First-principles data

| Crystal | Space group | Case | Functional | Remark | Total magnetic moment per cell [μB] | Highest spin magnetic moment among all atomic sites [μB] |
|---|---|---|---|---|---|---|
| AlGa$_{2}$B$_{3}$As$_{6}$ | #8 | neutral boron interstitial ($\mathrm{B_{i}}$), 48-atom supercell | optPBE-vdW | doubtful: the moment doesn't fit the electron count, so bands are partly filled on this k-mesh | 0.682 | 0.172 |
| Ag$_{4}$TeO$_{4}$S | #198 | silver-site iron ($\mathrm{Fe_{Ag}}$) (6-fold site), site fraction 1/16 | HSE06 | - | 3 | 3.512 |